[HSE06 + spin-orbit coupling] Si0.90625Sn0.09375/Si interface, coherently strained to (001)-oriented Si0.90625Sn0.09375: VBM of Si0.90625Sn0.09375 relative to Si = 0.152 eV, calculated energy gap of Si = 0.811 eV
[a dielectric-dependent hybrid + spin-orbit coupling] β-Al1.25Ga0.75O3/β-AlIn0.25Ga0.75O3 interface, coherently strained to (010)-oriented β-Ga2O3 (remark: this method failed a lab check: barrier for holes): VBM of β-Al1.25Ga0.75O3 relative to β-AlIn0.25Ga0.75O3 = 0.0208 eV